Simulation summary

r²SCAN predicts that the tetragonal DyIn₆Ni₄(110) surface (I4̄2m) has an Ead (intact H₂O, r2SCAN) of -1.01 eV.
r²SCAN gives the cubic GaNTi₃(100) surface (Pm3̄m) an Ead (intact H₂O, r2SCAN) of -0.99 eV.
r²SCAN gives the hexagonal CoSnZr(112̄1) surface (P6̄2m) an Ead (intact H₂O, r2SCAN) of -0.92 eV.
r²SCAN gives the (102) surface of Cu2HgSnTe4 (I-42m) an Ead (intact H₂O, r2SCAN) of -0.67 eV.
r²SCAN gives the CrB-type manganese monoboride(010) surface an Ead (intact H₂O, r2SCAN) of -0.43 eV.
r²SCAN predicts that the monoclinic Ge₄Ta₃Y₂(100) surface (P2₁/c) has an Ead (intact H₂O, r2SCAN) of -1.02 eV.
r²SCAN predicts that the orthorhombic AuGeTe(010) surface (Pmn2₁) has an Ead (intact H₂O, r2SCAN) of -0.12 eV.
r²SCAN gives the tetragonal CoInSc₂(110) surface (P4/mmm) an Ead (intact H₂O, r2SCAN) of -0.86 eV.
r²SCAN gives the (10-10) surface of Sc5MgGa3 (P63/mcm) an Ead (intact H₂O, r2SCAN) of -0.98 eV.
r²SCAN predicts that the rhombohedral C₃Hf₄N(011̄8) surface (R3̄m) has an Ead (intact H₂O, r2SCAN) of -0.82 eV.
r²SCAN predicts that the monoclinic C₄Ti₅V(100) surface (C2/m) has an Ead (intact H₂O, r2SCAN) of -0.89 eV.
r²SCAN gives the orthorhombic B₃MnV(010) surface (Cmcm) an Ead (intact H₂O, r2SCAN) of -0.46 eV.
r²SCAN gives the tetragonal CuLiNi₂Ru₂Si₂(112) surface (P4̄m2) an Ead (intact H₂O, r2SCAN) of -0.78 eV.
r²SCAN gives the (311) surface of C15 HfFe2 (Fd-3m) an Ead (intact H₂O, r2SCAN) of -1.07 eV.
r²SCAN gives the orthorhombic YZr(100) surface (Pbcm) an Ead (intact H₂O, r2SCAN) of -0.78 eV.
r²SCAN gives the tetragonal CuHfTi(001) surface (P4/nmm) an Ead (intact H₂O, r2SCAN) of -0.78 eV.